First-principles data

When CdZn2O3 (space group #8) (+1.2% biaxial strain in the (001) plane) is calculated with PET-OMat-S (machine-learned potential), the energy relative to the unstrained cell is 2.177 meV/atom and the mean in-plane stress, positive in tension is 2.075 GPa.

When Na2GeO3 (space group #36) (-1.5% biaxial strain in the (001) plane) is calculated with r2SCAN, the energy relative to the unstrained cell is 2.993 meV/atom and the mean in-plane stress, positive in tension is -2.139 GPa.

We ran LAK on ordered InP0.25As0.75 (space group #160) (+3% biaxial strain in the (0001) plane) and found that its energy relative to the unstrained cell is 17.79 meV/atom and its mean in-plane stress, positive in tension is 3.303 GPa.

When ordered Hg0.5Zn0.5Se (space group #156) (+1.6% biaxial strain in the (0001) plane, other dimensions held) is calculated with r2SCAN, the energy relative to the unstrained cell is 4.769 meV/atom and the mean in-plane stress, positive in tension is 1.826 GPa.

We ran PBE on ceria (CeO2) (+4.5% uniaxial strain along [111]) and found that its energy relative to the unstrained cell is 9.895 meV/atom and its uniaxial stress, positive in tension is 5.174 GPa.

When KLaZrTiO6 (space group #82) (+3% biaxial strain in the (001) plane) is calculated with PBEsol, the energy relative to the unstrained cell is 20.17 meV/atom and the mean in-plane stress, positive in tension is 8.420 GPa.

When ordered Ga0.5Al0.5N (space group #123) (-1% uniaxial strain along [001]) is calculated with PET-OMAD-S (machine-learned potential), the energy relative to the unstrained cell is 0.739 meV/atom and the uniaxial stress, positive in tension is -2.769 GPa.

When high quartz (SiO2) (+0.75% biaxial strain in the (10-10) plane) is calculated with PBE, the energy relative to the unstrained cell is 1.020 meV/atom and the mean in-plane stress, positive in tension is 1.560 GPa.

We ran LDA on a two-dimensional (2D) nanosheet of SnSe (+2.4% biaxial strain in its plane) and found that its energy relative to the unstrained cell is 10.26 meV/atom and its mean in-plane stress, positive in tension is 1.421 N/m.

We ran r2SCAN+rVV10 on W2Se3S (space group Cm) (+2.4% biaxial strain in the (001) plane) and found that its energy relative to the unstrained cell is 17.32 meV/atom and its mean in-plane stress, positive in tension is 5.606 GPa.

When alpha-PbO2-type SnO2 (space group Pbcn) (-2% biaxial strain in the (010) plane) is calculated with PET-MAD-S 1.6 (machine-learned potential), the energy relative to the unstrained cell is 10.04 meV/atom and the mean in-plane stress, positive in tension is -6.702 GPa.

When Hf5ZrN6 (space group #187) (-2.4% biaxial strain in the (11-20) plane) is calculated with PBE (remark: doubtful), the energy relative to the unstrained cell is 26.49 meV/atom.

We ran PBEsol on Li2TaSbO6 (space group #146) (-1.2% biaxial strain in the (11-20) plane) and found that its energy relative to the unstrained cell is 3.484 meV/atom and its mean in-plane stress, positive in tension is -4.108 GPa.

We ran GFN1-xTB (tight binding) on ordered Hf0.25Ti0.75O2 (space group #65) (+1.5% uniaxial strain along [010]) and found that its energy relative to the unstrained cell is 1.602 meV/atom and its uniaxial stress, positive in tension is 3.466 GPa.

When ordered Hf0.4Ti0.6C (space group #166) (-0.5% biaxial strain in the (0001) plane) is calculated with PET-MAD-S 1.6 (machine-learned potential), the energy relative to the unstrained cell is 0.922 meV/atom and the mean in-plane stress, positive in tension is -2.660 GPa.

We ran GFN1-xTB (tight binding) on ordered Sn0.4Ge0.2Si0.4 (space group #160) (+1% biaxial strain in the (0001) plane) and found that its energy relative to the unstrained cell is 1.837 meV/atom and its mean in-plane stress, positive in tension is 1.107 GPa.